Formula, Space group, Case, Theory, Remark, Result
gas-phase ion-pair formation e⁻ + GeCl3(OMe) → GeCl2(OMe)⁺ + Cl⁻ + e⁻, -, -, B2GP-PLYP-D3(BJ)//ωB97X-D3(BJ), not checked against measurements, thermochemical threshold energy at 0 K 8.32 eV
amorphous Ga-Zn-O with Ga:Zn = 1:5, -, "O atom (bonded to 4 Zn; 2.94 Å from the defect) at an O vacancy holding one H (charge +1; as H on metal; the missing O was bonded to 4 Zn; nearest metals Zn at 1.7 Å, Zn at 2.1 Å, Zn at 2.7 Å, Zn at 2.7 Å and Ga at 3.2 Å)", r2SCAN meta-GGA, "not checked against measurements; a learned potential made the glass; without the cell's charged background, about 0.2 eV higher per unit of positive charge; with the core hole its sign may differ", initial-state O 1s binding-energy shift (relative to its element's mean in the defect-free film) 0.08 eV; initial-state O 1s binding-energy shift (relative to the same atom without the defect) 0.01 eV
AlCl₃ on clean β-Mo₂N(001), -, 0.69 intact molecules per nm², rev-vdW-DF2, "the surface is metastable, as it has a lower form", shortest bond from adsorbate Al to surface Mo 2.68 Å
O vacancy near the SiO₂/4H-SiC(11-20) interface, -, "4.9 Å into the amorphous SiO2 from interface 1, at a site bonded to 2 Si, Fermi level at the VBM of 4H-SiC, against O2 molecules", HSE06 hybrid DFT, one site in one model; not checked against measurements, formation energy (charge +1) 4.85 eV; formation energy (charge 0) 5.48 eV
amorphous In-Ga-Zn oxide (In:Ga:Zn = 2:1:3), -, "O atom (bonded to 1 In, 1 Ga and 1 Zn; to 1 Ga and 2 Zn without the defect; 2.57 Å from the defect) at an O vacancy (charge +2; the missing O was bonded to 2 In, 1 Ga and 1 Zn; nearest metals In at 2.2 Å, Ga at 2.3 Å, In at 2.3 Å, Zn at 2.9 Å and Zn at 3.4 Å)", LAK on r2SCAN geometries, such values missed their lab check; a learned potential made the glass; includes a lasting rearrangement of the glass, quadrupole coupling C_Q of ¹⁷O 4.86 MHz
Si(CH3)(N(C(CH3)(NCH(CH3)2))(CH(CH3)2)) adsorbed on Cu(111), -, -, optB88-vdW//rev-vdW-DF2, the same calculation in rev-vdW-DF2 missed its lab check, "formation energy (against CH4(g), SiH4(g), NH3(g) and H2(g)) 5.60 eV"
clean AlN(10-10), -, "reaction Zn (adatom) + Al (top layer) → Zn (top layer) + Al (adatom) (an adatom's exchange into the top layer), 1.23 nm² cell", rev-vdW-DF2//r2SCAN+rVV10, not checked against measurements, reaction energy 1.61 eV
α-quartz GeO₂, "P3₁21, trigonal", "hydrogen in an interstitial position, charge 0, spin 1/2, about C1 symmetry, nucleus: Ge with 3 O at 1.78 to 1.82 Å, with the most spin", DD-PBE0 on HSE06 geometries, "this charge is never the stable one; the sign means little, as η is near 1", quadrupole coupling eQVzz/h of ⁷³Ge 28.4 MHz
amorphous In-Ga-O with In:Ga = 1:1, -, "O atom (of a hydroxyl; neighbours In at 2.26 Å (which has 6 O), In at 2.28 Å (5 O), In at 2.33 Å (6 O); H at 0.980 Å; 0.98 Å from the defect) at interstitial H (charge +1; as a hydroxyl; nearest metals In at 2.7 Å, In at 2.7 Å, Ga at 2.8 Å, In at 2.8 Å and In at 2.9 Å)", r2SCAN ΔSCF, "a learned potential made the glass; includes a lasting rearrangement of the glass; without the cell's charged background, about 0.2 eV higher per unit of positive charge", core-level O 1s binding-energy shift (relative to its element's mean in the defect-free film) 1.39 eV
a free-standing (-111) film of 6 cation layers cut from monoclinic (P21/c) HfO2, -, "bare, doped with 1 Ca for Hf and 1 O vacancy per 44 Å² cell, dopants in the middle layers", r2SCAN+rVV10, not checked against measurements; the k-mesh can miss a band edge, ionisation energy (face with the higher vacuum level) 6.85 eV; ionisation energy (face with the lower vacuum level) 6.69 eV; electron affinity (face with the higher vacuum level) 3.38 eV; electron affinity (face with the lower vacuum level) 3.22 eV; theoretical band gap (counting any surface states) 3.47 eV
CH₃C* dissociation into CH₃* and C* on Ir(211), -, -, RPBE//rev-vdW-DF2, -, activation barrier from the adsorbed reactant 1.59 eV
Ti self-diffusion along the (10-11)[1-210] STGB in hcp Ti, -, -, r2SCAN meta-GGA, this method missed its lab check, formation energy of the Ti self-interstitial 1.89 eV
Ru atom inserted into amorphous Hf₄₁Si₁₁N₄₈, -, "starting positions at the largest voids, after relaxation, mean over sites", r2SCAN meta-GGA, this method missed its lab check; a learned potential made the glass; single hops understate the barrier to diffusion, barrier of the easiest single hop 1.69 eV; solution energy at the easiest hop's saddle (against bulk Ru) 1.51 eV
uncovered (0001) face of ruthenium, -, "C atom (in CH3; bonded to 3 H, and to 3 Ru of the surface) of reacted AlMe2(OiPr) (split into C4H10AlO (on Ru) and CH3 (on Ru)), surface concentration Γ = 0.99 nm⁻²", RPBE ΔSCF on r2SCAN+rVV10 geometries, "its lab check passed, but had no case like this; other products may be lower", "core-level C 1s binding energy (from the Fermi level, calibrated to one measured line) 284.22 eV"
amorphous InGaZnO4 of low density (4.75 g/cm³), -, "In atom (bonded to 4 O; 3.99 Å from the defect) at interstitial H (charge -1; as H on metal; nearest metals Zn at 1.7 Å, In at 2.1 Å, Zn at 2.9 Å, In at 2.9 Å and Ga at 3.3 Å)", LAK on r2SCAN geometries, "such values missed their lab check, which had only other elements; a learned potential made the glass; usually not the lowest form at this charge; the sign means little, as η is near 1", quadrupole coupling C_Q of ¹¹⁵In 133 MHz
gas-phase reaction Hf(SiMe3)4 → Hf(SiMe3)3 + SiMe3, -, -, a collision-limit estimate on PBE0-D3(BJ), not checked against measurements, log10 of an upper bound on the high-pressure rate constant in s⁻¹ (200 °C) -8.0; log10 of an upper bound on the high-pressure rate constant in s⁻¹ (300 °C) -3.1; log10 of an upper bound on the high-pressure rate constant in s⁻¹ (400 °C) 0.4
a-In–Ga–Zn–O with cation ratio In:Ga:Zn = 1:1:4, -, "O atom (bonded to 1 Ga and 2 Zn; 3.46 Å from the defect) at an O vacancy holding one H (charge -1; as H on metal; the missing O was bonded to 1 In and 3 Zn; nearest metals Zn at 1.6 Å, Zn at 1.8 Å, In at 2.0 Å, Zn at 2.1 Å and Zn at 3.5 Å)", LAK on r2SCAN geometries, "such values missed their lab check; a learned potential made the glass; it may ionize in a larger cell; metals trap two of the electrons, and in HSE06 such forms are almost never as stable as charge +1", quadrupole coupling C_Q of ¹⁷O 4.67 MHz
appearance of Br⁺ from gaseous MoO₂Br under electron impact (co-products: MoO₂ + 2 e⁻), -, -, CCSD(T)//ωB97X-D3(BJ), not checked against measurements; some of this molecule's thresholds have a large triples correction, thermochemical threshold energy at 0 K 15.65 eV
gas-phase dissociation IrCp(C2Me2)(CO)⁻ (rearranged) → IrCp(C2Me2)⁻ + CO, -, C2Me2: 2-butyne, ωB97M-V//ωB97X-D3(BJ), not checked against measurements; far from the other functionals, dissociation energy at 0 K 1.10 eV
TiN(111) + 1 ML O (next-layer N sites) + 1/3 ML H (on O), -, "reaction O-H* + MoO2Cl2 → O-MoO2Cl* + HCl at a full inhibitor layer of trimethoxy(propyl)silane (bound by Si(nPr)(OMe)3 + H* → SiC5H13O2* + CH4O; 1.8 per nm²), less one molecule per cell,, A = 1.62 nm², P = 10 Pa", transition-state theory on rev-vdW-DF2//r2SCAN+rVV10, "not checked against measurements; from a constrained structure, not a true saddle; the products lie above the transition state; with estimated vibrations", "log10 of the net rate per site in s⁻¹, ignoring competing reactions (250 °C) 4.0; log10 of the net rate per site in s⁻¹, ignoring competing reactions (400 °C) 3.3; log10 of the net rate per site in s⁻¹, ignoring competing reactions (550 °C) 2.7"
orthorhombic Hf0.5Zr0.5O2(100) on amorphous SiO2, -, Si atom (bonded to 3 O at 1.61 to 1.64 Å and 1 Si at 2.46 Å; 1.2 Å from the defect's centre; 5.5 Å into the amorphous SiO2 from the interface) at an O vacancy (charge 0; 4.6 Å into the amorphous SiO2 from the interface) in a stack, HSE06 ΔSCF, atoms' shifts narrowly missed their lab check; one small model of the interface; the alloy is an ordered stand-in; the frozen core made Si's shifts 12% too large in test molecules, core-level Si 2p binding-energy shift (relative to the same atom without the defect) -0.37 eV
decomposition of surface-bound CNH to surface-bound CN and hydrogen adatom on W(110), -, -, r2SCAN+rVV10//rev-vdW-DF2, the same calculation in rev-vdW-DF2 missed its lab check, activation barrier from the adsorbed reactant 1.06 eV
the gas-phase dissociative electron attachment e⁻ + TaCl2Br2 → TaClBr2⁻ + Cl, -, -, B2GP-PLYP-D3(BJ)//ωB97X-D3(BJ), not checked against measurements, thermochemical threshold energy at 0 K 3.04 eV
decomposition of surface-bound HCOOH to surface-bound HCOO and hydrogen adatom on Co(0001), -, -, rev-vdW-DF2, -, O-H distance in the transition state (breaking bond) 1.48 Å; magnitude of the transition state's imaginary frequency (rigid slab) 747 cm-1; net Bader charge on the adsorbate in the transition state -0.52 e; zero-point correction to the forward barrier -0.20 eV
an isolated pair of neutral B and Mg atoms, -, "lowest electronic state found, the interaction energy over the bare nuclei's repulsion", scalar-relativistic r2SCAN, not checked against measurements, screening function (0.3 Å apart) 0.240; screening function (0.35 Å apart) 0.201; screening function (0.4 Å apart) 0.167; screening function (0.45 Å apart) 0.138; screening function (0.5 Å apart) 0.114; screening function (0.6 Å apart) 0.0786
gaseous Ni(CO), -, name: carbonylnickel, ωB97X-D3(BJ), -, zero-point energy 0.212 eV
the reaction C2H4* → 2 CH2* on Al-terminated θ-CuAl2(001), -, -, harmonic transition-state theory on optB88-vdW//rev-vdW-DF2, the same calculation in rev-vdW-DF2 missed its lab check on barriers; the surface itself rearranges, "log10 of the forward rate constant in s⁻¹ (200 °C) -3.9; log10 of the forward rate constant in s⁻¹ (300 °C) -0.9; log10 of the forward rate constant in s⁻¹ (400 °C) 1.2; log10 of the backward rate constant in s⁻¹ (300 °C, per site at unit coverages) -7.6; log10 of the reaction probability per collision from the gas (300 °C) -7.1"
substitutional Cl at the O site in a-InGaZnO with In:Ga:Zn = 2:3:1, -, "charge -1, as a chloride ion, with two electrons trapped near it, with Cl bonded to Ga at 2.35 Å, Zn at 2.39 Å, In at 2.56 Å", r2SCAN meta-GGA, a learned potential made the glass; in a larger cell the conduction band may take its electrons, "highest harmonic wavenumber of the defect's atoms, with the host held 326 cm-1; Bader charge of that Cl -0.66 e"
bare C54-TiSi2(001), -, "surface Ti atom (bonded to H and 8 Si, and to C and Al of the adsorbate; 0.1 Å above the adsorbate-free surface's top heavy atom) beside reacted AlMe2Cl (inserted into a surface bond), coverage 0.64 per nm²", RPBE ΔSCF on r2SCAN+rVV10 geometries, "its lab check passed, but had no case like this; the thin slab distorts; the surface is metastable, as it has a lower form; other products may be lower", core-level Ti 2p3/2 binding-energy shift (relative to the substrate's own line) 0.63 eV
electron-impact dissociative attachment of IrHF gas forming IrH and F⁻, -, -, ωB97M-V//ωB97X-D3(BJ), not checked against measurements; a ground state's spin is unsure, thermochemical threshold energy at 0 K 0.66 eV
electron-induced dipolar dissociation of gaseous CClBr₂I into Cl⁻ and CBr₂I⁺, -, -, CCSD(T)//ωB97X-D3(BJ), not checked against measurements, thermochemical threshold energy at 0 K 7.02 eV
GaAs, F-43m, "Fe on Ga's site at the intrinsic stacking fault on (111), charge 0", r2SCAN (VASP), -, relaxation volume (far from the fault) -0.9 Å³